First-principles data

crystal & system & functional & remark & result \\
\hline
dried amorphous SiO$_{2}$ with 1.4 × 10¹⁴ free OH/cm² and strained, exposed surface Si & reaction Mo(CO)6 → MoC6O6* (in which the surface's Si-O bond parts), simulation cell cross-section 1.45 nm² & optB88-vdW//r²SCAN+rVV10 & r2SCAN+rVV10 missed its lab check on barriers; one patch of a glass that a learned potential made; the slab has a lower form & activation barrier relative to the adsorbed state 1.53 eV; transition-state level, with the zero of energy at the separated reactants 0.70 eV \\
Si(100)-2×1 with both atoms of every dimer capped by a single H & reaction Si-H* + SiH2I2 → Si-SiH2I* + HI (ligand exchange on a hydrogen-ended surface), periodic surface cell, 1.18 nm² & ωB97M-V//r²SCAN+rVV10 & not checked against measurements & E$_{a}$ from the adsorbed state 1.69 eV; ΔE‡ measured from the infinitely separated reactants 1.19 eV; backward barrier from the adsorbed products 1.03 eV; E$_{a}$,overall incl. desorption (largest energy increase from any state to a later one) 1.69 eV \\